Simulation summary

The initial uptake of dicarbonyl(methylcyclopentadienyl)(nitrosyl)molybdenum after the inhibitor aniline (100 Pa; a full layer wherever it stays) on bare W(110) versus amorphous Si3N4 with 4.3 NH2 and 4.3 NH per nm² (precursor at 10 Pa) was studied in transition-state theory on optB88-vdW//r2SCAN+rVV10 (no better than guessing on published processes) (remark: r2SCAN+rVV10 missed its lab check on sticking probabilities; first steps on ideal surfaces, not a film's selectivity; one patch of a glass that a learned potential made; the slab has a lower form; this approach missed its lab check on selectivity; uptake on W(110) may be too high), where its base-10 logarithm of the uptake rate on W(110) relative to Si3N4 at 150 °C equals 9.8, its base-10 logarithm of the uptake rate on W(110) relative to Si3N4 at 250 °C equals 9.0 and its base-10 logarithm of the uptake rate on W(110) relative to Si3N4 at 350 °C equals 8.4.